First-principles data

Within G0W0@ωB97X-D3(BJ)//ωB97X-D3(BJ), gaseous Pd(OH)(dmap) (name: (1-dimethylamino-2-propoxo)(hydroxo)palladium) (remark: not checked against measurements) is found to have an EB of occupied level 25 (numbered from the HOMO, degenerate levels grouped) of 28.2 eV, an EB of occupied level 26 (numbered from the HOMO, degenerate levels grouped) of 28.9 eV and an EB of occupied level 27 (numbered from the HOMO, degenerate levels grouped) of 30.0 eV.